Simulation summary

| Crystal | Symmetry | Functional | Remark | Net magnetic moment [μB/atom] |
|---|---|---|---|---|
| Ti7GeNb8Sb8O48 | P1, No. 1 | r2SCANh | - | 0.0 |
| CdTl4I6 | P4/mnc, No. 128 | r2SCAN+rVV10 | - | 0.0 |
| Zn12Mg4SeS15 | R3m, No. 160 | r2SCAN | - | 0.0 |
| CaWO4 | P2/c | r2SCAN | - | 0.0 |
| TiScO3 | R-3, No. 148 | r2SCAN+U | - | 0.0 |
| SnCa2Ge2 | P4/mbm, No. 127 | r2SCAN | - | 0.0 |
| B2 CuSc | Pm-3m, No. 221 | r2SCAN | - | 0.0 |
| YZnSn | P63/mmc | r2SCAN+rVV10 | - | 0.0 |
| CrGe7As8Te20 | P1 | r2SCAN+rVV10 | the magnetic order is undecided | 0.1 |
| NbSe | P63/mmc | r2SCAN+rVV10 | - | 0.0 |
| HfSc4N5 | C2/m, No. 12 | r2SCAN | - | 0.0 |
| AlNi2Na | P6_3/mmc, No. 194 | r2SCAN | - | 0.0 |